First-principles data

compound & symmetry & case & method & remark & result \\
\hline
FeCo(110) slab & Pm-3m & 5.9 Å thick & GGA-PBE & - & average DOS within approximately ±0.2 eV of the Fermi level 0.782 states/eV per atom; spin polarization near the Fermi level -51.55 %; largest local magnetic moment (spin contribution) 2.757 Bohr magnetons \\
L10 AuAg & P4/mmm & (101) surface, 7.2 Å film & PW91 & - & average DOS within approximately ±0.2 eV of the Fermi level 0.331 states/eV per atom \\
Al4Pt(110) slab & I4/m & 8.8 Å thick & GGA-PBEsol & - & average DOS within approximately ±0.2 eV of the Fermi level 0.394 states/eV per atom \\
HfVS4 & C2/m & sheet, 1 layer & GGA-PBE & doubtful: the k-mesh, or the interpolation on it, may be too coarse & average DOS within approximately ±0.2 eV of the Fermi level 0.461 states/eV per atom \\